{"formula": "Cu", "sg": "Fm3̄m", "case": "niobium atoms randomly occupying copper lattice sites, defect-to-lattice-site ratio 5.8:100", "xc": "LDA on PBEsol geometries", "N(E_F) [states/(eV atom)]": 0.41}
{"formula": "SiGe (F-43m) with Pb on 1.56% of the Ge sites (3.7×10²⁰ cm⁻³)", "case": "ordered alloy, periodic array of neutral dopants, at the undoped r2SCAN lattice, no spin-orbit coupling", "xc": "LAK on r2SCAN geometries", "remark": "not checked against measurements", "conduction electron group velocity as a fraction of the undoped band's at the filling level for one electron per dopant atom, corrected for folding by the dopant superlattice": 1, "unfolded conduction band (CB) weight at the Fermi level for an electron density equal to the dopant density [%]": 98, "projection of the conduction band onto Pb atoms at the Fermi energy for one electron per dopant atom [%]": 1.1, "host CB weight on the substitution site before doping (at E_F for one electron per dopant) [%]": 0.8}